DFT results

Ba₁₀Sn₅Te₁₄S₆ (space group Pm)
functional: r2SCAN+rVV10
distance to the convex hull: 2 meV per atom
E_coh per atom: 4.10 eV atom⁻¹
mass density: 5.04 g/cc
ΔHf (incl. SOC): -1.441 eV atom⁻¹

Ag2Te3 (space group R-3m)
functional: r2SCAN+rVV10
4d orbital population per Ag atom (occupied states): 9.8
occupied Ag 4d band centre relative to EF: -4.84 eV
5s orbital population per Te atom (occupied states): 1.9
occupied Te 5s band centre relative to EF: -11.53 eV
5p orbital population per Te atom (occupied states): 4.3
occupied Te 5p band centre relative to EF: -3.16 eV

C₁₆H₂₈Co₂N₂O₂₂P₄ (space group P1̄)
functional: r2SCAN+rVV10
hydrostatic pressure coefficient of the energy gap: 54.3 meV/GPa
computed derivative of the band gap with respect to ln V: -1.24 eV
computed logarithmic volume derivative of the minimum direct bandgap: -1.26 eV
logarithmic volume derivative of the magnetic moment: -0.01
inverse volume compressibility: 22.9 GPa

Mn3Sn2Ge (space group P6/mmm)
functional: r2SCAN
shear modulus μ: 65.0 GPa
elastic modulus: 159 GPa
Poisson's ratio (μ): 0.22
mass density: 7.29 g/cc
inverse volume compressibility: 93.0 GPa
A^U: 0.20

W₂Ir₅Pd (space group Amm2)
functional: r2SCAN
interband part of Im ε(ω) at a photon energy of 0.5 eV: 110
interband part of Im ε(ω) at a photon energy of 0.75 eV: 62
interband part of Im ε(ω) at a photon energy of 1 eV: 39
interband part of Im ε(ω) at a photon energy of 1.25 eV: 34
interband part of Im ε(ω) at a photon energy of 1.5 eV: 33
interband part of Im ε(ω) at a photon energy of 2 eV: 34

LaNiHf₂N₄ (space group Cmcm)
functional: r2SCAN
cell volume per atom: 12.5 Å³ per atom

Rb2UOCl5 (space group I4mm)
functional: r2SCAN+U
Bader partial charge averaged over Rb sites: 0.90 e
Bader partial charge averaged over U sites: 2.59 e
Bader partial charge averaged over O sites: -0.98 e
Bader partial charge averaged over Cl sites: -0.68 e

MgPtIn₂ (space group Cmcm)
functional: r2SCAN
remark: metallic, and in good metals electrons carry most of the heat
bulk/shear modulus ratio: 3.92
longitudinal speed of sound: 3.63 km s⁻¹
transverse elastic wave velocity vt: 1.58 km s⁻¹
average elastic wave velocity vm: 1.79 km s⁻¹
characteristic Debye temperature Θ: 194 K
κ_min: 0.50 W/(m·K)

NaMg2MnBr8 (space group P2/m)
functional: r2SCAN+U+rVV10
splitting between the top valence band and the next same-spin band: 0.02 eV

Cs₂SnBr₅Cl (space group I4mm)
functional: r2SCAN+rVV10
⟨V_Bader⟩(Cs): 37.1 Å3
⟨V_Bader⟩(Sn): 14.1 Å3
⟨V_Bader⟩(Br): 37.0 Å3
⟨V_Bader⟩(Cl): 33.0 Å3

Ti4CrC5 (space group R-3m)
functional: r2SCAN
elastic constant C11: 497 GPa
elastic constant C12: 146 GPa
elastic constant C13: 143 GPa
elastic constant C33: 502 GPa
elastic constant C44: 189 GPa
elastic constant C14: 3.2 GPa

C₄H₄N₂S₂ (space group P2₁/c)
functional: r2SCAN+rVV10
electron DOS effective mass: 6.2 m₀
effective density of states in the conduction band at 300 K: 3.9e+20 per cm³
energy offset of the second conduction band from the first: 0.00 eV
effective mass of holes: 7.6 m₀
mdh*: 15 m₀
NV (300 K): 1.5e+21 per cm³